First-principles data

Calculations on the (Mn_{Ga} + V_{Ga}) complex in α-gallium nitride (charge -2, spin 3/2, about Cs symmetry, nucleus: Ga with 4 N at 1.94 to 1.95 Å, 3.2 Å from the atom with the most spin, mean of 2 alike, the higher in isotropic coupling's size of 2 such) with DD-PBE0 on HSE06 geometries (remark: may be spin-contaminated; the isotropic part lacks core polarization) yield an isotropic hyperfine parameter a(⁶⁹Ga) of 17.2 MHz and a b(⁶⁹Ga) (axial hf term, A∥ = a + 2b) of 1.39 MHz. Calculations on Be on Ga's site in β-Ga2O3 [C2/m] (charge 0, spin 1/2, on the Ga site with 4 O at a mean 1.84 Å, about Cs symmetry, nucleus: Ga with 4 O at 1.82 to 1.86 Å, 3.24 Å from the atom with the most spin) with DD-PBE0 on HSE06 geometries (remark: the isotropic part lacks core polarization) yield an isotropic hyperfine parameter a(⁶⁹Ga) of -2.18 MHz and a b(⁶⁹Ga) (axial hf term, A∥ = a + 2b) of 0.48 MHz. Calculations on the (C_{As} + V_{As}) complex in zinc-blende gallium arsenide [No. 216] (charge -1, spin 1/2, about C1 symmetry, nucleus: Ga with 4 As at 2.45 to 2.46 Å, 4.14 Å from the atom with the most spin) with PBEsol on HSE06 geometries (remark: this charge is never the stable one; the isotropic part lacks core polarization) yield an isotropic hyperfine parameter a(⁶⁹Ga) of 156 MHz and a b(⁶⁹Ga) (axial hf term, A∥ = a + 2b) of 5.18 MHz.